1. Ge4SeS3 (No. 6), electrons in the conduction band: HSE06+SOC max. power factor/τ (Seebeck magnitude ≥ 100 μV/K, T = 600 K) 19 ×10¹⁰ W/(m K² s)
2. Ca3SiO (No. 74), hole carriers: r2SCAN+SOC (remark: The undoped crystal's own electrons and holes change the coefficient by 10 μV/K or more up to 10¹⁸ per cm³ at 600 K and up to 10¹⁹ at 900 K, and the second set's often at heavier doping and lower temperature too. Those values hang on the gap, and on giving electrons and holes the same relaxation time. r2SCAN usually makes a gap too narrow. HSE06 gives these bands a gap of 0.58 eV) (S²σ/τ)_max at room temperature 8.0 ×10¹⁰ W/(m K² s), (S²σ/τ)_max at T = 600 K 22 ×10¹⁰ W/(m K² s), (S²σ/τ)_max at T = 900 K 39 ×10¹⁰ W/(m K² s)